DFT results

[r²SCAN] amorphous In-Zn oxide (In:Zn = 1:5), O atom (bonded to 1 In and 3 Zn; to 1 In and 2 Zn without the defect; 2.78 Å from the defect) at interstitial H (charge -1; as a hydroxyl; nearest metals Zn at 2.4 Å, Zn at 2.4 Å, Zn at 2.6 Å, Zn at 2.8 Å and In at 2.9 Å) (remark: such values missed their lab check; a learned potential made the glass; it may ionize in a larger cell; metals trap two of the electrons, and in HSE06 such forms are almost never as stable as charge +1): oxygen-17 quadrupolar coupling C_Q = 2.65 MHz, EFG asymmetry parameter η = 0.36
[r2SCAN with semicore states] a-GaZnO (Ga:Zn = 2:1), O atom (bonded to 2 Ga and 2 Zn at 1.89 to 2.05 Å), melt-quench model no. 8, without defects (remark: such values missed their lab check; a learned potential made the glass): oxygen-17 quadrupolar coupling C_Q = -2.84 MHz
[LAK on r2SCAN geometries] a-GaZnO (Ga:Zn = 1:5), O atom (bonded to 1 Ga and 2 Zn at 1.82 to 1.93 Å), melt-quench model no. 5, without defects (remark: such values missed their lab check; a learned potential made the glass): oxygen-17 quadrupolar coupling C_Q = 5.48 MHz
[LAK on r2SCAN geometries] a-InGaZnO (In:Ga:Zn = 10:1:1), O atom (bonded to 2 In and 1 Ga; 2.99 Å from the defect) at an O vacancy holding one H (charge +1; as H on metal; the missing O was bonded to 2 Ga and 1 Zn; nearest metals Ga at 1.8 Å, Zn at 1.9 Å, Ga at 2.8 Å, Ga at 3.2 Å and In at 3.5 Å) (remark: such values missed their lab check; a learned potential made the glass): oxygen-17 quadrupolar coupling C_Q = 3.82 MHz